DFT results

Within r2SCAN meta-GGA, Rb<sub>2</sub>BeTiO<sub>4</sub> [F-43m, No. 216] is found to have a magnetic moment per atom of 0.0 Bohr magnetons per atom.
TiPdPb [F-43m, No. 216] was studied in r2SCAN+rVV10, where its magnetic moment per atom equals 0.0 Bohr magnetons per atom.
LiSnP<sub>3</sub>O<sub>9</sub> [P-1, No. 2] was studied in r2SCAN meta-GGA, where its magnetic moment per atom equals 0.0 Bohr magnetons per atom.
1T-SnSe<sub>2</sub> was studied in optB86b-vdW, where its magnetic moment per atom equals 0.0 Bohr magnetons per atom.
Na<sub>3</sub>LuI<sub>6</sub> [C2, No. 5] was studied in r2SCAN+rVV10, where its magnetic moment per atom equals 0.0 Bohr magnetons per atom.
wurtzite-stannite copper zinc germanium sulfide was studied in r2SCAN meta-GGA, where its magnetic moment per atom equals 0.0 Bohr magnetons per atom.
Within r2SCAN meta-GGA, LiCuNb2S4 [R-3m] is found to have a magnetic moment per atom of 0.0 Bohr magnetons per atom.
ordered K<sub>0.5</sub>Na<sub>2.5</sub>P [Immm, No. 71] was studied in r2SCAN+rVV10, where its magnetic moment per atom equals 0.0 Bohr magnetons per atom.
beta-AgVO<sub>3</sub> [Cm, No. 8] was studied in r2SCAN+rVV10, where its magnetic moment per atom equals 0.0 Bohr magnetons per atom.
InTcO<sub>4</sub>(TeO<sub>3</sub>) [P-3, No. 147] was studied in HSE06+D3, where its magnetic moment per atom equals 0.0 Bohr magnetons per atom.
Hg<sub>4</sub>SF<sub>6</sub> [P4<sub>2</sub>/nmc, No. 137] was studied in r2SCAN meta-GGA, where its magnetic moment per atom equals 0.0 Bohr magnetons per atom.
Within r2SCAN meta-GGA, alpha-CsCl [Pm-3m, No. 221] is found to have a magnetic moment per atom of 0.0 Bohr magnetons per atom.